Simulation summary

Task: estimate the r2SCAN+rVV10 result for a wurtzite-phase Zn0.67Mg0.33O (0001) layer between two grounded N-terminated MoN (0001) contacts (8 cation monolayers, ordered supercell with zigzag chains of the less abundant cation, NiAs-type MoN strained to match the film in-plane, atomically abrupt single-domain model, layers indexed from the P-tail interface) (remark: not checked against measurements; an electrode reconstructed).
Answer: out-of-plane polar displacement of cations relative to anions in cation layer 1 0.15 angstrom, out-of-plane polar displacement of cations relative to anions in cation layer 2 0.49 angstrom, out-of-plane polar displacement of cations relative to anions in cation layer 3 0.57 angstrom, out-of-plane polar displacement of cations relative to anions in cation layer 4 0.59 angstrom, out-of-plane polar displacement of cations relative to anions in cation layer 5 0.59 angstrom and out-of-plane polar displacement of cations relative to anions in cation layer 6 0.59 angstrom

Task: estimate the r2SCAN+rVV10 result for the band of the O-H stretch of weakly hydrogen-bonded OH bonded to Si (the higher in wavenumber of 2 such; one mode per cell) at the reacting site before the step O-HfBr3* + H → O-HfBr2* + HBr (earlier: HfBr4 binds at O-H and loses Br as HBr) on (101)-oriented alpha-cristobalite SiO2 with 4.9 Q3 Si-OH surface sites per nm² (cell area 1.6 nm²) (remark: such values missed their lab check in r2SCAN+rVV10; rough for a hydrogen-bonded group).
Answer: band position with Morse anharmonic correction 3562 cm⁻¹

Task: estimate the r2SCAN on r2SCAN+rVV10 geometries result for the reaction Si-H + CH3OH → Si-OCH3 + H2 of one molecule with one Si-H bond in silicon (amorphous, hydrogenated, 10 at.% H, cell formula H12Si108) (lowest value found among bonds of this type) (remark: the same calculation in r2SCAN+rVV10 missed its lab check on reaction energies; a learned potential made the glass; some cells of the glass have a lower form).
Answer: reaction energy (relative to the gas-phase molecule and pristine glass, by-product in the gas phase, negative if exothermic) -0.52 eV

Q: What does r²SCAN give for an O atom (bonded to 2 Ga and 1 Zn; 3.22 Å from the defect) at an O vacancy (charge 0; the missing O was bonded to 1 Ga and 2 Zn; nearest metals Zn at 1.3 Å, Ga at 1.6 Å, Zn at 2.2 Å, Zn at 3.4 Å and Ga at 3.4 Å) in gallium zinc oxide (amorphous, 1 Ga per 2 Zn) (remark: such values missed their lab check; a learned potential made the glass)?
A: The ¹⁷O quadrupolar coupling constant C_Q is 4.83 MHz and the asymmetry parameter η of the electric field gradient tensor is 0.32.

Task: estimate the r2SCAN with a full core hole result for an O atom (neighbours Ga at 1.86 Å (which has 4 O), In at 2.07 Å (6 O), In at 2.09 Å (5 O)) in amorphous phase of In-Ga-Zn-O with 1:1:2 cation stoichiometry (defect-free quenched configuration #8, spectral broadening 1 eV, measured ZnO peak used as the energy calibration standard) (remark: such values missed their lab check; a learned potential made the glass).
Answer: O K-edge absorption onset at a cross section of 0.25 Mb 531.87 eV, absorption-weighted mean photon energy ⟨E⟩ at the O K edge from 528 to 548 eV 538.60 eV, O K-edge XANES peak energy (peak 1 of 3) 534.0 eV, O K-edge XAS peak position (peak 2 of 3) 538.8 eV and energy of the 3rd of 3 absorption maxima at the oxygen K edge 541.7 eV

Q: What does HSE06 + transition-state theory with r2SCAN prefactors give for interstitial H in amorphous In-W oxide (In:W = 5:1) (165-atom sample no. 4) (remark: a learned potential made the glass; the activation energy is too high, to judge by measurements on In-Ga-Zn oxides)?
A: The diffusion activation energy of the defect (charge state +1, 100–400 °C) is 1.30 eV and the Arrhenius pre-exponential of the diffusivity as log10(D0 in cm²/s), q = +1, T = 100–400 °C is -1.6.

Task: estimate the PBEsol result for Pca2₁ Hf0.75Zr0.25O2 with 6.25% Si on the cation sites (zero external stress, single Hf23Zr7Si2O64 SQS cell, lowest-lying free (unconstrained) switching path found, 32-f.u. cell) (remark: not checked against measurements; the path passes a structure below both polar states).
Answer: activation barrier for ferroelectric switching 9.2 meV per formula unit

Q: What does r2SCAN ΔSCF on HSE06 geometries give for a Si atom (bonded to 4 N at 1.70 to 1.78 Å; 3.4 Å from the defect's centre; 3.2 Å into the amorphous Si3N4 from the interface at the N face (000-1) of Al0.25Ga0.75N) at an N vacancy (charge +1; 4.0 Å into the amorphous Si3N4 from the interface at the N face (000-1) of Al0.25Ga0.75N) in a stack of Al0.25Ga0.75N with Si3N4 films on its polar faces (remark: atoms' shifts narrowly missed their lab check; one small model of the interface; the frozen core made Si's shifts 12% too large in test molecules)?
A: The Si 2p core-electron binding energy shift (ΔCEBE), zeroed at the interior average of the amorphous Si3N4 film without the defect is 0.38 eV.

Task: estimate the RPBE//rev-vdW-DF2 result for SiH3SiH2SiH2 on Si-terminated NiSi2(111) with a preadsorbed CH2CHCH2 density of 5.2 × 10¹⁴ cm⁻² (surface cell area 1.15 nm²) (remark: the same calculation in rev-vdW-DF2 missed its lab check on clean surfaces; the surface itself rearranges; the layer has a lower arrangement that the search missed; the search may have missed a lower arrangement of the layer).
Answer: E_f (vs. SiH4(g), H2(g)) 1.56 eV

Q: What does r²SCAN give for a Zn atom (bonded to 4 O; 3.12 Å from the defect) at an O vacancy (charge +2; the missing O was bonded to 2 In and 1 Zn; nearest metals Zn at 2.1 Å, In at 2.4 Å, In at 2.8 Å, Zn at 3.1 Å and Zn at 3.1 Å) in amorphous phase of In-Ga-Zn-O with 2:1:3 cation stoichiometry (remark: not checked against measurements; a learned potential made the glass; includes a lasting rearrangement of the glass; without the cell's charged background, about 0.2 eV higher per unit of positive charge; with the core hole its sign may differ)?
A: The Zn 1s binding energy shift in the initial-state approximation, relative to the Zn mean in the pristine film is 0.12 eV and the initial-state ΔBE(Zn 1s) vs. the same atom without the defect is 0.41 eV.

Task: estimate the HSE06-D3(BJ)//r2SCAN+rVV10 result for the reaction SiH2Cl2(g) + H* → SiH2Cl* + HCl(g) (exchange with a surface group; the molecule's Si atom gives one of its own H atoms to the leaving group, and takes the surface's) at a surface Sn atom next to Ge on hydrogen-passivated germanium (001) surface with 2×1 periodicity (2.56 nm² surface cell) (remark: not checked against measurements).
Answer: activation energy from the adsorbed state 1.57 eV, ETS relative to separated reactants 1.16 eV, reverse reaction barrier measured from an intermediate 1.39 eV and overall kinetic barrier for reaction and desorption (largest cumulative climb between any state and a later one) 1.57 eV

Q: What does r²SCAN give for an O atom (bonded to 3 Ga; 3.50 Å from the defect) at interstitial H (charge +1; as a hydroxyl; nearest metals Zn at 2.5 Å, Ga at 2.5 Å, Ga at 2.6 Å, Zn at 2.6 Å and Ga at 2.7 Å) in amorphous phase of In-Ga-Zn-O with 1:4:1 cation stoichiometry (remark: such values missed their lab check; a learned potential made the glass; the sign means little, as η is near 1)?
A: The ¹⁷O quadrupolar coupling constant C_Q is 5.64 MHz and the asymmetry parameter η of the electric field gradient tensor is 0.96.

Q: What does HSE06 ΔSCF on r2SCAN+rVV10 geometries give for a C atom (in C6H15InN; bonded to 2 H, C and In) of the adsorbed product of the step O-H* + InMe2(dmp) → O-InMe(dmp)* + CH4 (dmp = 3-dimethylaminopropyl) on hydroxylated wz-ZnO(0001) (5.6 μ-OH nm⁻²) (surface coverage 0.92 nm⁻²) (remark: its lab check passed, but had no case like this; the slab has an unscreened polarization field; the slab's own field lowers the top's lines by roughly 0.2 eV against the substrate's; the product may have lower forms)?
A: The C 1s core ionization energy (relative to the vacuum level of the surface with no adsorbate, calibrated using one experimental peak) is 287.25 eV.

Q: What does HSE06 give for Cr on Ti's site in anatase TiO2 in I41/amd (charge 0, spin 1, about C2v symmetry, nucleus: O with 2 Ti at 1.90 to 1.96 Å and 1 Cr at 1.95 Å, 1.95 Å from the atom with the most spin, mean of 2 alike)?
A: The ¹⁷O A_iso is 2.33 MHz, the anisotropic ¹⁷O hyperfine coupling constant b (A∥ = a + 2b) is 1.69 MHz, the ¹⁷O quadrupolar coupling constant CQ is -2.56 MHz, the ηQ is 0.38, the integrated spin magnetization in the atom's Voronoi volume is 0.025 electrons and the site-projected net spin of s character (PAW sphere) is -0.001 electrons.

Q: What does RPBE//rev-vdW-DF2 give for the elementary step HCOOH(ad) → CHOH(ad) + O(ad) on acac-modified Ir(211) (ligand density 1.6 nm⁻²) (1.82 nm² cell, acac: acetylacetonate) (remark: the layer rearranges into a lower form than its reference; the layer has a lower arrangement that the search missed; counts from the reactant's rearranged layer; the top may be too high, as its layer is in a higher form than the reactant's; the search may have missed a lower arrangement of the layer)?
A: The reaction barrier measured from the adsorbed reactant is 0.82 eV.

Task: estimate the binary-encounter-Bethe (BEB) theory on Hartree-Fock orbitals with an ωB97M-V threshold result for gaseous PFBr (name: bromofluorophosphorus) (remark: this method missed its lab check).
Answer: maximum total EI cross section 7.78 Å²

Task: estimate the ωB97M-V//ωB97X-D3(BJ) result for the gas-phase ligand exchange MoHCp(CO)3 + AlCl3 → MoCpCl(CO)3 + AlHCl2.
Answer: Eckart tunneling correction factor for the highest transition state at 100 °C 1, Eckart tunneling correction factor for the highest transition state at 200 °C 1, Eckart tunneling correction factor for the highest transition state at 300 °C 1 and Eckart tunneling correction factor for the highest transition state at 400 °C 1

Task: estimate the PBEsol on HSE06 geometries result for the complex formed by substitutional Mg on the Si site and substitutional B on the Si site (MgSi–BSi) in β-silicon nitride (charge -2, spin 1/2, about Cs symmetry, nucleus: N with 1 B at 1.56 Å, 1 Si at 1.74 Å and 1 Mg at 2.00 Å, with the most spin).
Answer: isotropic part of the nitrogen-14 hyperfine tensor 18.2 MHz, ¹⁴N anisotropic hyperfine constant b (A∥ = a + 2b) 31.7 MHz, ¹⁴N nuclear quadrupole coupling constant 4.08 MHz and integrated spin magnetization in the atom's Voronoi volume 0.659 electrons

Task: estimate the r2SCAN on HSE06 geometries result for Be on B's site next to a vacancy of N in BN in F-43m (charge +1, spin 1/2, about C3v symmetry, nucleus: B with 4 N at 1.55 to 1.57 Å, 2.57 Å from the atom with the most spin, mean of 3 alike, the higher in isotropic coupling's size of 2 such).
Answer: integrated spin magnetization in the atom's Voronoi volume 0.004 electrons

Task: estimate the rev-vdW-DF2 with HSE06 band edges result for substitutional Sr on the Si site (SrSi) in silicon carbodiimide nitride (Si2CN4) in Aea2, no. 41 (μi = μi(pure element) for every species) (remark: not converged with the cell's size; not checked against measurements).
Answer: formation energy for EF in the middle of the band gap 1.75 eV and equilibrium charge state for a mid-gap Fermi level -2 e

Task: estimate the PBEsol ΔSCF on r2SCAN+rVV10 geometries result for a surface Cu atom (bonded to 9 Cu, and to C of the adsorbate; 0.1 Å above the adsorbate-free surface's top heavy atom; one of 3 alike) beside the adsorbed product of the step W(CO)6 → W(CO)5* + CO* on bare Cu(111) (coverage 1.14 per nm²) (remark: its lab check passed, but had no case like this; the product may have lower forms).
Answer: Cu 2p3/2 binding energy (referenced to the Fermi level, calibrated to one measured line) 933.00 eV and Cu 2p3/2 relative binding energy (substrate line set to zero) 0.19 eV

Task: estimate the r2SCAN-D4/SMD//B3LYP-D4 result for the acid-hydrolytic rupture of the Si–N linkage of SiF3-NHSiH3 (a molecular model of silicon nitride) by H3O⁺ in aqueous media (6 additional explicit H₂O, etchant at 1 mol L⁻¹, associative reaction path) (remark: this method missed its lab check; no saddle was found, so a constrained structure stands in for it).
Answer: G(TS4) − G(separated reactants) for Si-N cleavage at 25 °C -0.7 kJ mol⁻¹

Task: estimate the PBE0-D3(BJ)/SMD//B3LYP-D4 with no outer waters result for the aqueous conversion of [Pd(SO4)(OH)(H2O)2]⁻ (square planar, singlet, ligand bound by 1 sulfuryl O) to [Pd(SO4)(OH)(H2O)]⁻ (square planar, singlet, ligand bound by 2 sulfuryl O) (balanced by liquid water; ligand, in any protonation state: sulfate) (remark: not checked against measurements).
Answer: standard ΔG at 25 °C 2.6 kJ mol⁻¹

Q: What does LC-ωPBE-D3(BJ)/SMD//B3LYP-D4 give for the breaking of the Al-N bond in a cluster model of AlN, Al(NH2)2(NH3)-NHAl(NH2)2(NH3), on reaction with HF2⁻ in the aqueous phase (1 M etchant, 3 more waters treated explicitly, bond from the metal to the incoming group forms first) (remark: this method missed its lab check; includes the metal's uptake of water; the metal may hold too few waters; forms with a further bridge, which can be much lower, were left out)?
A: The free energy of the pre-reaction complex with respect to the isolated reactants at 25 °C is -206.7 kJ mol⁻¹, the activation free energy from the separated reactants to the first transition state (Al–F bond formation) at 25 °C is -173.4 kJ mol⁻¹, the G(intermediate) − G(separated reactants) at 25 °C (bond intact, new non-aqua ligand on the metal) is -209.0 kJ mol⁻¹, the G(TS2) − G(separated reactants) for the Al–N bond-breaking step at 25 °C is -160.8 kJ mol⁻¹ and the free energy of the product complex with respect to the isolated reactants at 25 °C is -224.4 kJ mol⁻¹.

Q: What does RPBE on rescaled r2SCAN geometries give for a free-standing 0.71 nm thick (111) film of gold (Au) in Fm-3m, no. 225 (3 atomic layers thick, top surface covered by an ordered nitrogen overlayer at 6.8 atoms nm⁻²)?
A: The electronic density of states D(EF) per atom of the conducting material is 0.512 states/(eV atom).

Q: What does TASK give for a Si vacancy near the SiO2/4H-SiC interface on the polar faces (model 4) (interface 2: SiO2 on C-face 4H-SiC(000-1), depth in SiC: 6.4 Å, nearest neighbors of site: 4 C) (remark: one site in one model; the defect moves or rebonds away from this site; a broken-symmetry spin state; the same calculation in HSE06 missed its lab check)?
A: The +1/0 CTL referenced to the 4H-SiC VBM is 1.78 eV and the 0/-1 CTL referenced to the 4H-SiC VBM is 0.96 eV.

Q: What does r²SCAN give for Os diffusion by exchange with a vacancy in hafnium carbide (HfC) in Fm-3m, no. 225 (substitutional on the Hf site, paired with V_Hf)?
A: The Bader charge of Os in the lowest-energy configuration is 0.25 e, the μ(Os) in the lowest-energy state is 0 Bohr magnetons, the relaxation volume in the lowest-energy state is -8.1 Å3 and the shortest Os–C interatomic distance in the most stable configuration is 2.06 angstrom.

Task: estimate the r2SCAN on r2SCAN+rVV10 geometries result for a free-standing (-111) film of 6 cation layers cut from monoclinic (P21/c) ZrO2 (with 2 H2O taken up on each face, doped with 1 Si for Zr per 44 Å² cell, dopants in the second cation layer) (remark: the same calculation in r2SCAN+rVV10 missed its lab check).
Answer: segregation energy, E(Si at this site) − E(Si at slab center) -0.478 eV per Si

Q: What does PBEsol on rescaled r2SCAN geometries give for the H-N pair (interstitial H and interstitial N) in niobium (Nb) in Im-3m, no. 229 (108-site supercell, pair separation 3.31 Å, 1 common host neighbor, H coordinated by 4 Nb and N by 6 Nb) (remark: not checked against measurements; the interaction reaches far, so further shells and periodic images may matter)?
A: The binding energy Eb (positive values indicate an attractive interaction) is -0.123 eV.

Q: What does r²SCAN give for an O atom (bonded to 4 Zn; 3.10 Å from the defect) at an O vacancy with one H 3.9 Å away (charge -1; as H on metal; the missing O was bonded to 1 In and 3 Zn; the metals nearest to the vacant site are In at 1.7 Å, Zn at 1.8 Å, In at 2.4 Å, In at 2.5 Å and Zn at 3.2 Å) in amorphous In-Zn oxide (In:Zn = 1:2) (remark: such values missed their lab check; a learned potential made the glass; it may ionize in a larger cell; metals trap two of the electrons, and in HSE06 such forms are almost never as stable as charge +1; includes a lasting rearrangement of the glass)?
A: The ¹⁷O quadrupolar coupling constant C_Q is -3.29 MHz and the asymmetry parameter η of the electric field gradient tensor is 0.47.

Q: What does r2SCAN+rVV10//rev-vdW-DF2 give for NH3-covered Al-terminated NiAl(100) (surface cell area 1.0 nm²) (remark: not checked against measurements)?
A: The coverage-averaged adsorption energy at 7.0/nm², per adsorbate, negative when stable is -0.98 eV and the coverage-averaged adsorption energy at 8.0/nm², per adsorbate, negative when stable is -0.85 eV.

Task: estimate the r2SCAN+rVV10 result for a bilayer of H-MoSTe (S-Mo-Te from the bottom) in AbA BcB stacking (bottom-up stacking notation, uppercase anions) (remark: not checked against measurements; rough, as the gap is nearly or fully closed).
Answer: ΔV (top vacuum − bottom vacuum) 2591.4 mV and sheet density of electrons donated by the lower layer to the upper layer 13.11 ×10¹² cm⁻²